Computed values

Calculations on In$_{2}$TiF$_{6}$ in C2/m with WC yield a mean electron effective mass of 1.44 m_e.

Calculations on KLu$_{2}$TaO$_{6}$ in C2/m with GGA-PBEsol yield a mean electron effective mass of 1.36 m_e.

Calculations on Rb$_{3}$AuI$_{2}$ in Immm with HSE03 yield a mean electron effective mass of 0.71 m_e.

Calculations on Al$_{2}$In$_{2}$P$_{2}$AsSb in P1 with PBEsol+D3 yield a mean electron effective mass of 0.10 m_e.